Compound & Symmetry & Theory & Spectral extent of optical hyperbolicity [eV] & Average interband ε₂ between 800 and 2500 nm \\
\hline
Zn$_{5}$Mg & P6/mmm & r2SCAN & 0.00 & 52 \\